DFT (r2SCAN) predicts that a single Cl atom inserted into amorphous TaN (mean over cells) (remark: not checked against measurements; an unconverged hop may be higher; a most stable site has a host atom moved to another place, and a lower one may have been missed; the glass itself settled at a site, which makes this unsure; the glass itself settled at a saddle, which makes this unsure; leaves out a cell with no converged saddle; a learned potential made the glass) has a zero-point correction to the activation energy of diffusion of 0.00 eV. DFT (r2SCAN) gives an extra Cl atom in amorphous Ti35Si22N43 (mean over cells) (remark: not checked against measurements; a most stable site has a host atom moved to another place, and a lower one may have been missed; the glass itself settled at a site, which makes this unsure; the chain of hops may not join up in DFT; a learned potential made the glass) a zero-point correction to the activation energy of diffusion of 0.00 eV.